Simulation summary

| crystal | theory | remark | defect segregation energy, E_seg, from the RuAl bulk to the boundary (negative for attraction) [eV] |
|---|---|---|---|
| diffusion of the interstitial B along the Σ7 (321)[-111] symmetric tilt grain boundary in CsCl-type RuAl | RPBE | not checked against measurements | -1.31 |